Simulation summary

- gaseous SnMe2(OAc), name: (acetato)dimethyltin: ωB97M-V//ωB97X-D3(BJ) (remark: not checked against measurements) adiabatic ionization energy 5.84 eV
- gaseous CHCl=CHCl, name: (Z)-1,2-dichloroethylene: CCSD(T)//ωB97X-D3(BJ) (remark: the ion is twisted about the double bond) adiabatic ionization energy 9.60 eV
- gaseous SnCl3(NC4H8), name: trichloro(pyrrolidino)tin: ωB97M-V//ωB97X-D3(BJ) (remark: not checked against measurements; the ion is at best metastable) adiabatic ionization energy 7.98 eV
- gaseous CH2OH, name: hydroxymethyl radical: r²SCAN-D4//ωB97X-D3(BJ) adiabatic ionization energy 7.74 eV
- gaseous Cr(O)HEt, name: ethylhydridooxochromium: ωB97M-V//ωB97X-D3(BJ) (remark: not checked against measurements) adiabatic ionization energy (the cation is rearranged) 6.23 eV
- gaseous Zn(iPr-amd), name: (N,N'-diisopropylacetamidinato)zinc: ωB97M-V//ωB97X-D3(BJ) (remark: not checked against measurements) adiabatic ionization energy 6.36 eV
- gaseous MoCl4(NH2), name: amidotetrachloromolybdenum: ωB97M-V//ωB97X-D3(BJ) (remark: not checked against measurements) adiabatic ionization energy 9.20 eV, vertical electron affinity 3.59 eV, adiabatic electron affinity 3.93 eV, anion vertical detachment energy 4.12 eV
- gaseous SiF2(OAc), name: (acetato)difluorosilicon: ωB97M-V//ωB97X-D3(BJ) (remark: not checked against measurements) adiabatic ionization energy 6.31 eV
- gaseous SiClBrI, name: bromochloroiodosilyl radical: PBE0-D3(BJ)//ωB97X-D3(BJ) adiabatic ionization energy 7.61 eV
- gaseous GaO2, name: gallium dioxide: PBE0-D3(BJ)//ωB97X-D3(BJ) (remark: not checked against measurements; a ground state's spin is unsure) adiabatic ionization energy 10.31 eV
- gaseous CI3, name: triiodomethyl radical: ωB97M-V//ωB97X-D3(BJ) adiabatic ionization energy 7.53 eV
- gaseous AlO2, name: aluminium dioxide: CCSD(T)//ωB97X-D3(BJ) (remark: not checked against measurements; a ground state's spin is unsure) adiabatic ionization energy (the cation is rearranged) 10.25 eV